r2SCAN shifted to the HSE06 gap+SOC gives ordered BiTe0.5S2.5 (Cmcm) an a-axis refractive index at 589 nm of 3.63, a refractive index for 589 nm light polarised parallel to the b-axis of 3.35 and a real part of the refractive index for E ∥ c at 589 nm of 3.84.